Simulation summary

According to r2SCAN meta-GGA, interstitial gold in 4H-SiC [P63mc] (4H polytype, charge +1, on the Si site with 4 C at 1.89 to 1.90 Å, atom: C with 3 Si at 1.80 to 1.82 Å and 1 Au at 2.05 Å, 2.1 Å from the defect) has a Bader charge of C (ground state) of -2.37 e and a change in the Bader charge of C (from the perfect crystal) of 0.36 e.